According to optB88-vdW//rev-vdW-DF2, bond cleavage in CH2* yielding CH* and H* on the Mo/N-terminated (001) facet of β-phase Mo2N (remark: the same calculation in rev-vdW-DF2 missed its lab check) has an activation barrier relative to the adsorbed reactant of 0.10 eV.
At the optB88-vdW//rev-vdW-DF2 level, the reaction CCHCHCHCCHC* → CCHCHCHC* + CHC* on Ir(111) (remark: the same calculation in rev-vdW-DF2 missed its lab check) shows an activation barrier relative to the adsorbed reactant of 1.56 eV.
At the r2SCAN+rVV10//rev-vdW-DF2 level, the reaction Ni(acac)2* → Ni(CH3C(O)CHC(CH2)O)(acac)* + H* on Si-terminated NiSi2(111) (acac: acetylacetonate) (remark: the same calculation in rev-vdW-DF2 missed its lab check; a lower path, on which other bonds change too, may exist; the barrier may be too low, as DFT didn't follow the whole path) shows an activation barrier relative to the adsorbed reactant of 1.35 eV and an Ea,app (from the gas-phase reactant) of -1.06 eV.
At the optB88-vdW//rev-vdW-DF2 level, on Ru(10-15), the step Ru(CH3C(CH2)C(CH2)CH2)(a) → Ru(a) + CH3C(CH2)C(CH2)CH2(a) (remark: the same calculation in rev-vdW-DF2 missed its lab check; the saddle has no imaginary mode on a rigid slab; the barrier may be far too high, as the path may not begin at the reactant's lowest pose) shows an activation barrier relative to the adsorbed reactant of 0.85 eV.
According to optB88-vdW//rev-vdW-DF2, the dissociation of adsorbed CH3CH2CH3 into adsorbed CH3CH2CH2 and H on Rh(211) (remark: the same calculation in rev-vdW-DF2 missed its lab check) has an activation barrier relative to the adsorbed reactant of 0.49 eV and an Ea,app (from the gas-phase reactant) of -0.06 eV.
At the RPBE//rev-vdW-DF2 level, the reaction cyclo[CH(SiI)CHCHCHCH]* → (Cp)* + SiI* on Si-terminated tetragonal MoSi2(112) shows an activation barrier relative to the adsorbed reactant of 0.93 eV.
At the RPBE//rev-vdW-DF2 level, the reaction Ru(Me-amd)(CO)* → Ru(CO)* + Me-amd* on Ru/Si-terminated CsCl-type RuSi(110) (Me-amd: N,N'-dimethylacetamidinate) shows an activation barrier relative to the adsorbed reactant of 0.76 eV.
At the optB88-vdW//rev-vdW-DF2 level, the reaction CHCCHCCF2* → CCCHCCF2* + H* on Al-terminated θ-CuAl2(001) (remark: the same calculation in rev-vdW-DF2 missed its lab check) shows an activation barrier relative to the adsorbed reactant of 1.43 eV and an Ea,app (from the gas-phase reactant) of -2.54 eV.
At the r2SCAN+rVV10//rev-vdW-DF2 level, the decomposition of chemisorbed or physisorbed SiHF2 to surface-bound SiHF and F on Co/Si-terminated CoSi(100) (remark: the same calculation in rev-vdW-DF2 missed its lab check; the slab's lower magnetic state isn't used) shows an activation barrier relative to the adsorbed reactant of 0.72 eV.
At the optB88-vdW//rev-vdW-DF2 level, the carbon-depositing step CCN* → CN* + C* on silicon-terminated TaSi2(10-12) (remark: the same calculation in rev-vdW-DF2 missed its lab check; the surface itself rearranges) shows an activation barrier relative to the adsorbed reactant of 1.35 eV.
At the RPBE//rev-vdW-DF2 level, C6H6(ad) → cyclo-CCHCHCHCHCH(ad) + H(ad) on cobalt (0001) (remark: the reactant is unbound in this method, so this means little) shows an activation barrier relative to the adsorbed reactant of 1.08 eV.
According to rev-vdW-DF2, the reaction SiBr3I* → SiBr3* + I* on Si-terminated ZrSi2(021) (axes c < a < b) (remark: this method missed its lab check; the saddle is mainly another motion than the bond's breaking) has an activation barrier relative to the adsorbed reactant of 0.07 eV and an Ea,app (from the gas-phase reactant) of -0.70 eV.